Simulation summary

We ran DFT (PBEsol) on K2Ba2BiSb [P-4m2] (-2.25% biaxial strain in the (100) plane, other dimensions held) (remark: doubtful) and found that its average ε_∞ is 6.562 and its n_avg (long-wavelength limit, mean over directions) is 2.562.

When S1 Sc4 Se3 Te2 [No. 5] is calculated with EV93 (remark: doubtful), the average ε_∞ is 9.963 and the n_avg (long-wavelength limit, mean over directions) is 3.156.

When SnHfGe2O7 [C2] is calculated with r²SCAN+D3(BJ)-ATM, the average ε_∞ is 4.147 and the n_avg (long-wavelength limit, mean over directions) is 2.036.

We ran DFT (r2SCAN) on La1 O6 Ra2 Sb1 [No. 148] and found that its average ε_∞ is 4.066, its n_avg (long-wavelength limit, mean over directions) is 2.017 and its n_e − n_o is -0.003.